Simulation summary

compound & system & functional & remark & isotropic ¹¹⁵In HFCC [MHz] & ¹¹⁵In A-tensor principal value (smallest by absolute value) [MHz] & second-strongest principal hyperfine coupling to the indium-115 nucleus [MHz] & principal ¹¹⁵In hyperfine coupling constant of greatest magnitude [MHz] \\
\hline
InGaZnO₄ in the amorphous phase & In atom (neighbours O at 2.02, 2.07, 2.08 and 2.18 Å; nearest metal Ga at 2.98 Å; 1.85 Å from the defect) at an O vacancy holding one H (charge 0; as H on metal; the missing O was bonded to 2 In, 1 Ga and 1 Zn; nearest metals In at 1.9 Å, In at 2.1 Å, Zn at 2.2 Å, Ga at 3.3 Å and Ga at 3.4 Å) & r2SCAN & not checked against measurements; a learned potential made the glass; it may ionize in a larger cell; this method's Ga and In couplings were 30 to 70% too small in two measured radicals; the isotropic part lacks core polarization; this form is never the stable one in HSE06 & 391 & 364 & 370 & 439 \\